First-principles data

derived from AMSET without the carriers' screening of phonons (r2SCAN's bands fitted to HSE06's, with spin-orbit coupling), and from the phonons' Boltzmann equation (r2SCAN+rVV10) run on CoSbS (P213) finished: n-type zT_max at 600 K with κ_lat extrapolated from 300 K = 0.447
derived from AMSET without the carriers' screening of phonons (r2SCAN's bands fitted to HSE06's, with spin-orbit coupling), and from the phonons' Boltzmann equation (r2SCAN+rVV10) run on cadmium(II) telluride (CdTe) finished: n-type zT_max at 600 K with κ_lat extrapolated from 300 K = 0.116